Simulation summary

## Rb2Hg(CN)4 in Fd-3m
r2SCAN+rVV10 results
electron density of states mass: 13 m_e
effective density of conduction states at 300 K: 1.1e+21 per cm³
distance to the next conduction band: 0.00 eV
hole mass: 22 m_e
hole density of states mass: 24 m_e
effective density of valence states at 300 K: 2.9e+21 per cm³

## cesium calcium manganese chloride (CsCaMnCl6) in C2
r2SCAN+U+rVV10 results
electron density of states mass: 8.0 m_e
effective density of conduction states at 300 K: 5.7e+20 per cm³
distance to the next conduction band of its spin: 4.62 eV
distance to the conduction bottom of the other spin: 2.59 eV
hole mass: 19 m_e
hole density of states mass: 8.7 m_e

## Rb2AuBrF8 in Immm
r2SCAN results
electron density of states mass: 38 m_e
effective density of conduction states at 300 K: 5.8e+21 per cm³
distance to the next conduction band: 1.21 eV
hole mass: 5.1 m_e
hole density of states mass: 7.7 m_e
effective density of valence states at 300 K: 5.4e+20 per cm³

## C2H7NO2S in P21/c
r2SCAN+rVV10 results
electron density of states mass: 0.90 m_e
effective density of conduction states at 300 K: 2.1e+19 per cm³
distance to the next conduction band: 0.77 eV
hole mass: 4.3 m_e
hole density of states mass: 6.4 m_e
effective density of valence states at 300 K: 4.1e+20 per cm³

## MgAl2S4 in I-4
r2SCAN results
electron density of states mass: 0.45 m_e
effective density of conduction states at 300 K: 7.7e+18 per cm³
distance to the next conduction band: 0.46 eV
hole mass: 4.3 m_e
hole density of states mass: 11 m_e
effective density of valence states at 300 K: 9.5e+20 per cm³

## Eu3Gd(PO4)4 in Cm
r2SCAN results
electron density of states mass: 18 m_e
effective density of conduction states at 300 K: 2e+21 per cm³
distance to the next conduction band of its spin: 0.00 eV
distance to the conduction bottom of the other spin: 3.84 eV
hole mass: 31 m_e
hole density of states mass: 9.7 m_e

## potassium hafnium hydride (K2HfH6) in P-62m
r2SCAN results
electron density of states mass: 11 m_e
effective density of conduction states at 300 K: 9.7e+20 per cm³
distance to the next conduction band: 0.00 eV
hole mass: 3.3 m_e
hole density of states mass: 5.9 m_e
effective density of valence states at 300 K: 3.6e+20 per cm³

## LaScO3 in R-3c
r2SCAN results
electron density of states mass: 2.8 m_e
effective density of conduction states at 300 K: 1.1e+20 per cm³
distance to the next conduction band: 0.14 eV
hole mass: 1.1 m_e
hole density of states mass: 1.0 m_e
effective density of valence states at 300 K: 2.7e+19 per cm³

## copper chromium oxide (CuCr3O8) in C2/m
r2SCAN+U results
electron density of states mass: 4.9 m_e
effective density of conduction states at 300 K: 2.7e+20 per cm³
distance to the next conduction band of its spin: 0.07 eV
distance to the conduction bottom of the other spin: 0.30 eV
hole mass: 2.5 m_e
hole density of states mass: 2.5 m_e

## copper chromium oxide (CuCr2O6) in P-1
r2SCAN+U results
electron density of states mass: 3.8 m_e
effective density of conduction states at 300 K: 1.9e+20 per cm³
distance to the next conduction band of its spin: 0.32 eV
distance to the conduction bottom of the other spin: 1.11 eV
hole mass: 1.6 m_e
hole density of states mass: 1.9 m_e

## rubidium lead titanium chloride (RbPbTiCl6) in P1
r2SCAN+U+rVV10 results
electron density of states mass: 9.8 m_e
effective density of conduction states at 300 K: 7.7e+20 per cm³
distance to the next conduction band of its spin: 0.00 eV
distance to the conduction bottom of the other spin: 0.54 eV
hole mass: 8.4 m_e
hole density of states mass: 7.1 m_e

## rubidium lead neptunium sulfide (Rb3Pb2NpS6) in C2/m
r2SCAN+rVV10 results
electron density of states mass: 9.6 m_e
effective density of conduction states at 300 K: 7.5e+20 per cm³
distance to the next conduction band of its spin: 0.00 eV
hole mass: 2.4 m_e
hole density of states mass: 3.1 m_e
effective density of valence states at 300 K: 1.4e+20 per cm³

## LiCdGaF6 in P-31c
r2SCAN results
electron density of states mass: 0.53 m_e
effective density of conduction states at 300 K: 9.7e+18 per cm³
distance to the next conduction band: 1.55 eV
hole mass: 2.2 m_e
hole density of states mass: 13 m_e
effective density of valence states at 300 K: 1.1e+21 per cm³

## Pb5V3O12Cl in P6_3/m
r2SCAN results
electron density of states mass: 4.8 m_e
effective density of conduction states at 300 K: 2.7e+20 per cm³
distance to the next conduction band: 0.09 eV
hole mass: 1.3 m_e
hole density of states mass: 2.0 m_e
effective density of valence states at 300 K: 7e+19 per cm³

## cesium yttrium neptunium telluride (Cs3Y2NpTe6) in C2/m
r2SCAN+rVV10 results
electron density of states mass: 1.3 m_e
effective density of conduction states at 300 K: 3.6e+19 per cm³
distance to the next conduction band of its spin: 0.17 eV
hole mass: 2.0 m_e
hole density of states mass: 1.8 m_e
effective density of valence states at 300 K: 6e+19 per cm³

## KLiMoO4·H2O in Pbca
r2SCAN results
electron density of states mass: 12 m_e
effective density of conduction states at 300 K: 1e+21 per cm³
distance to the next conduction band: 0.00 eV
hole mass: 12 m_e
hole density of states mass: 11 m_e
effective density of valence states at 300 K: 9e+20 per cm³